Simulation summary

| Compound | Symmetry | System | Functional | Result |
|---|---|---|---|---|
| SrBi2O6 | #162 | uniaxial strain ε = +1% along [11-20] | MACE-MPA-0+D3(BJ) (machine-learned potential) | strain energy per atom 0.546 meV atom⁻¹; uniaxial stress (tension positive) 1.085 GPa |
| Ta2Co | #140 | -2% equibiaxial strain in (110) | r2SCAN meta-GGA | strain energy per atom 12.78 meV atom⁻¹; ⟨σ_∥⟩ (tension positive) -6.728 GPa |
| TaNiPt | #12 | +2% equibiaxial strain in (001) | CHGNet 0.3.0 (machine-learned potential) | strain energy per atom 4.098 meV atom⁻¹; ⟨σ_∥⟩ (tension positive) 2.006 GPa |
| CsNaZnS2 | C2/c | +1.5% uniaxial strain along [100] | MACE-MPA-0+D3(BJ) (machine-learned potential) | strain energy per atom 0.313 meV atom⁻¹; uniaxial stress (tension positive) 0.263 GPa |
| Hf4TeSe3 | C2 | +1.6% biaxial strain in the (010) plane | SCAN+rVV10 | strain energy per atom 7.425 meV atom⁻¹; ⟨σ_∥⟩ (tension positive) 3.631 GPa |
| C6Cl2N2S4 | #14 | (001) biaxial strain, ε_∥ = +2.4%, ε_⊥ = 0 | PET-OMat-S+D3(BJ) (machine-learned potential) | strain energy per atom 1.282 meV atom⁻¹; ⟨σ_∥⟩ (tension positive) 0.470 GPa |
| wurtzite InAs | P63mc | +4.5% shear strain between [0001] and [1-100] | PET-OMat-S (machine-learned potential) | strain energy per atom 3.916 meV atom⁻¹; shear stress τ 0.953 GPa |
| Sn4Ge5Si5 | #160 | (0001) biaxial strain, ε_∥ = +2%, ε_⊥ = 0 | DFT (PBEsol) | strain energy per atom 9.123 meV atom⁻¹; ⟨σ_∥⟩ (tension positive) 2.891 GPa |
| BaRh3Sn2 | #191 | (11-20) biaxial strain, ε_∥ = -3%, ε_⊥ = 0 | SevenNet-0 (machine-learned potential) | strain energy per atom 32.86 meV atom⁻¹; ⟨σ_∥⟩ (tension positive) -9.087 GPa |
| zinc-blende GaSb | F-43m | -2.4% biaxial strain in the (001) plane, other dimensions held | DFT-LDA | strain energy per atom 13.38 meV atom⁻¹; ⟨σ_∥⟩ (tension positive) -3.385 GPa |
| RhSnTe | #14 | -3% equibiaxial strain in (010) | r2SCAN meta-GGA | strain energy per atom 27.89 meV atom⁻¹; ⟨σ_∥⟩ (tension positive) -6.797 GPa |
| PdSn3 | Cmce | +0.5% biaxial strain in the (001) plane | SevenNet-0 (machine-learned potential) | strain energy per atom 0.160 meV atom⁻¹; ⟨σ_∥⟩ (tension positive) 0.224 GPa |
| SnSi4Ge4C | #8 | +0.75% equibiaxial strain in (100) | r2SCAN+SOC | strain energy per atom 1.319 meV atom⁻¹; ⟨σ_∥⟩ (tension positive) 1.404 GPa |
| Ge2Te5 | C2/m | +5.4% shear strain between [100] and [010] | DFT (PBEsol) | strain energy per atom 5.353 meV atom⁻¹; shear stress τ 1.059 GPa |
| Fe3Ge | Pm-3m | +1% biaxial strain in the (001) plane | MACE-MPA-0 (machine-learned potential) | strain energy per atom 0.965 meV atom⁻¹; ⟨σ_∥⟩ (tension positive) 1.180 GPa |
| Al4CO4 | Cmc21 | +1.5% uniaxial strain along [001], other dimensions held | DFT (PBEsol) | strain energy per atom 1.615 meV atom⁻¹; uniaxial stress (tension positive) 3.019 GPa |